Computed values

Compound & Space group & Case & Method & Remark & Result & lab value \\
\hline
ScGeSbTe$_4$ & No. 160 & (0001)-plane biaxial strain: -2% & r²SCAN+rVV10 & - & E(ε) − E(0) 6.156 meV per atom; half-trace of the in-plane stress tensor (compression negative) -1.665 GPa & - \\
Ge2ZrTiO6 & P4mm & - & LAK & doubtful: it includes the strain energy of another functional's geometry & E$_{form}$ -2.4 eV/atom & - \\
spherocobaltite (CoCO$_3$) & - & ferromagnetic & LDA & - & max. atomic spin moment m$_s$ 2.462 Bohr magnetons & - \\
Pb2Si4CGe5 & P3m1 & at 4.5 GPa & LDA & - & volume per atom 19 A^3/atom & - \\
Ta$_2$CP & No. 194 & - & r2SCAN & - & E$_{form}$ -0.8 eV/atom & - \\
ordered In$_{0.25}$Ga$_{0.25}$Al$_{0.5}$Sb & No. 1 & P1-ordered, unlike-pair fraction 54% & r2SCAN & - & average electron effective mass 0.07 m_0 & - \\
LiNbO3-type TaLiO$_3$ & - & (11$\bar{2}$0)-plane biaxial strain: +1.2% & PBEsol & - & theoretical minimum direct energy gap 3.759 eV & unstrained TaLiO3 (R3c): smallest direct gap = 4.9 eV (298 K) \\
CuKBrI & No. 160 & at 1.5 gigapascals & PBE & - & a 4.342 angstrom; unit-cell edge length c 21.65 angstrom; density 4.362 g/cm^3; mean NN distance 2.877 angstrom; Cu-site bond length averaged over the 6 nearest neighbours 2.930 angstrom & - \\
Li2Co3CuB & Fd-3m & - & PBE & - & magnetic moment 0.4 μ_B/atom & - \\
Cr2Ag5O6 & P-31m & - & PBE+U & - & max. atomic spin moment m$_s$ 2.860 Bohr magnetons & - \\
Cu$_3$In$_3$Sb$_2$ & No. 25 & - & LAK & doubtful: it includes the strain energy of another functional's geometry & E$_{form}$ 0.2 eV/atom & - \\
Cs$_{4}$ZnCl$_{6}$ & Im$\bar{3}$m, cubic & -3% uniaxial strain along [001] & PBEsol & - & density 3.086 g/cm^3; mean NN distance 2.811 angstrom; shortest Cs–neighbor distance in the first coordination shell 3.357 angstrom; first-shell Cs bond distance (max.) 3.425 angstrom; ⟨ε$_⊥$⟩ 0.965 % & - \\
RuZnP$_2$ & No. 160 & - & AM05 & - & DOS within ~0.2 eV of E$_F$ 0.705 states/eV per atom; average Fermi velocity 3.856 10⁵ m/s & - \\
YGdBr$_6$ & - & 2D form & PBE & - & max. atomic spin moment m$_s$ 6.767 Bohr magnetons & - \\
Al4AsPTe3 & P-6m2 & - & PBE & - & DOS within ~0.2 eV of E$_F$ 0.294 states/eV per atom & - \\
GaBP$_2$ & No. 156 & (0001)-plane biaxial strain: +2% & HSE06@PBE & - & theoretical band-gap energy 1.2 eV & - \\